Computed values

When K3Au3Sb2 (space group R-3m) is calculated with RPBE, the calculated direct band gap is 1.226 eV. We ran GGA-PBE on InAlS3 (space group R32) and found that its CBM effective mass is 0.13 m_0.